r2SCAN meta-GGA run on amorphous In-Ga-Zn-O (In:Ga:Zn = 1:3:6), O atom (bonded to 1 In, 1 Ga and 2 Zn; 3.12 Å from the defect) at an O vacancy holding one H (charge +1; as H on metal; the missing O was bonded to 1 In and 2 Zn; nearest metals Zn at 1.9 Å, In at 2.1 Å, Zn at 2.4 Å, Zn at 3.0 Å and Zn at 3.0 Å) (remark: such values missed their lab check; a learned potential made the glass) finished: ¹⁷O quadrupolar coupling constant C_Q = -2.32 MHz, EFG tensor asymmetry = 0.59
LAK on r²SCAN geometries run on amorphous InGaZnO4 of low density (4.75 g/cm³), O atom (bonded to 1 In and 2 Zn; 1.84 Å from the defect) at interstitial H (charge +1; as a hydroxyl; nearest metals Zn at 2.5 Å, Ga at 2.6 Å, Zn at 2.6 Å, In at 2.6 Å and In at 2.8 Å) (remark: such values missed their lab check; a learned potential made the glass) finished: ¹⁷O quadrupolar coupling constant C_Q = 3.07 MHz
LAK on r²SCAN geometries run on amorphous In-Ga-Zn-O (In:Ga:Zn = 4:2:3), O atom (bonded to 1 In, 1 Ga and 1 Zn at 1.82 to 2.15 Å), defect-free, melt-quenched sample 6 (remark: such values missed their lab check; a learned potential made the glass) finished: ¹⁷O quadrupolar coupling constant C_Q = 4.88 MHz
LAK on r²SCAN geometries run on amorphous In-Ga-Zn oxide (In:Ga:Zn = 2:2:1), O atom (bonded to 1 In, 1 Ga and 2 Zn; 3.72 Å from the defect) at interstitial H (charge +1; as a hydroxyl; nearest metals Ga at 2.4 Å, Zn at 2.5 Å, Ga at 2.5 Å, Ga at 2.8 Å and In at 2.9 Å) (remark: such values missed their lab check; a learned potential made the glass; includes a lasting rearrangement of the glass; the sign means little, as η is near 1) finished: ¹⁷O quadrupolar coupling constant C_Q = -1.32 MHz
r²SCAN with semicore states run on amorphous Ga2O3 (a-Ga2O3), O atom (bonded to 3 Ga at 1.91 to 2.04 Å), defect-free, melt-quenched sample 4 (remark: such values missed their lab check; a learned potential made the glass) finished: ¹⁷O quadrupolar coupling constant C_Q = 4.40 MHz
HSE06 on r²SCAN geometries run on amorphous In-Ga-Zn-O (In:Ga:Zn = 2:1:2), O atom (bonded to 3 In and 1 Zn; 3.00 Å from the defect) at an O vacancy (charge +2; the missing O was bonded to 2 In, 1 Ga and 1 Zn; nearest metals Zn at 2.0 Å, Ga at 2.4 Å, In at 2.4 Å, In at 2.4 Å and Zn at 3.2 Å) (remark: such values missed their lab check; a learned potential made the glass; includes a lasting rearrangement of the glass) finished: ¹⁷O quadrupolar coupling constant C_Q = 2.98 MHz
LAK on r²SCAN geometries run on amorphous In-Ga-Zn oxide (In:Ga:Zn = 5:1:3), O atom (neighbours Ga at 1.86 Å (which has 4 O), Zn at 1.99 Å (4 O), In at 2.20 Å (6 O), In at 2.22 Å (5 O); 3.96 Å from the defect) at an O vacancy holding one H (charge +1; as H on metal; the missing O was bonded to 3 In and 1 Zn; nearest metals In at 2.0 Å, In at 2.2 Å, Zn at 2.2 Å, In at 2.7 Å and In at 3.5 Å) (remark: such values missed their lab check; a learned potential made the glass) finished: ¹⁷O quadrupolar coupling constant C_Q = -3.07 MHz, EFG tensor asymmetry = 0.23
r2SCAN meta-GGA run on amorphous InGaO_x (In/Ga = 1/1), O atom (bonded to 2 In and 2 Ga at 1.86 to 2.52 Å), defect-free, melt-quenched sample 2 (remark: such values missed their lab check; a learned potential made the glass) finished: ¹⁷O quadrupolar coupling constant C_Q = 4.36 MHz, EFG tensor asymmetry = 0.22
r2SCAN meta-GGA run on amorphous In-Ga-Zn-O (In:Ga:Zn = 3:1:2), O atom (bonded to 2 Ga and 2 Zn; 3.07 Å from the defect) at an O vacancy (charge 0; the missing O was bonded to 2 In and 1 Ga; nearest metals In at 1.7 Å, In at 2.3 Å, Ga at 2.4 Å, Ga at 3.1 Å and Zn at 3.5 Å) (remark: such values missed their lab check; a learned potential made the glass; it may ionize in a larger cell) finished: ¹⁷O quadrupolar coupling constant C_Q = -3.14 MHz, EFG tensor asymmetry = 0.65
LAK on r²SCAN geometries run on amorphous In-Ga-Zn-O (In:Ga:Zn = 1:2:1), O atom (bonded to 1 In, 2 Ga and 1 Zn; 3.30 Å from the defect) at interstitial H (charge -1; as a hydroxyl; nearest metals Ga at 2.5 Å, Ga at 2.6 Å, Ga at 2.9 Å, Ga at 3.0 Å and Zn at 3.2 Å) (remark: such values missed their lab check; a learned potential made the glass; metals trap two of the electrons, and in HSE06 such forms are almost never as stable as charge +1) finished: ¹⁷O quadrupolar coupling constant C_Q = 2.90 MHz
LAK on r²SCAN geometries run on amorphous In-Ga-Zn-O (In:Ga:Zn = 5:1:6), O atom (bonded to 1 In, 1 Ga and 2 Zn; 3.45 Å from the defect) at interstitial H (charge +1; as a hydroxyl; nearest metals Zn at 2.6 Å, Ga at 2.7 Å, Zn at 2.8 Å, Zn at 2.8 Å and In at 2.9 Å) (remark: such values missed their lab check; a learned potential made the glass) finished: ¹⁷O quadrupolar coupling constant C_Q = -1.96 MHz
r2SCAN meta-GGA run on amorphous In2O3 (a-In2O3), O atom (bonded to 4 In at 2.10 to 2.22 Å), defect-free, melt-quenched sample 2 (remark: such values missed their lab check; a learned potential made the glass) finished: ¹⁷O quadrupolar coupling constant C_Q = -0.91 MHz, EFG tensor asymmetry = 0.56
r2SCAN meta-GGA run on amorphous In-Ga-Zn-O (In:Ga:Zn = 2:1:1), O atom (bonded to 1 In and 2 Ga; 3.08 Å from the defect) at an O vacancy holding one H (charge +1; as H on metal; the missing O was bonded to 2 In and 1 Ga; nearest metals In at 2.1 Å, In at 2.1 Å, Ga at 2.8 Å, Zn at 3.7 Å and Ga at 3.9 Å) (remark: such values missed their lab check; a learned potential made the glass; includes a lasting rearrangement of the glass) finished: ¹⁷O quadrupolar coupling constant C_Q = 5.24 MHz, EFG tensor asymmetry = 0.69
HSE06 on r²SCAN geometries run on amorphous InGaO_x (In/Ga = 3/1), O atom (bonded to 3 In; to 4 In without the defect; 2.40 Å from the defect) at an O vacancy (charge +2; the missing O was bonded to 3 In and 1 Ga; nearest metals In at 2.4 Å, In at 2.4 Å, In at 2.7 Å, Ga at 3.0 Å and Ga at 3.5 Å) (remark: such values missed their lab check; a learned potential made the glass; includes a lasting rearrangement of the glass) finished: ¹⁷O quadrupolar coupling constant C_Q = 5.76 MHz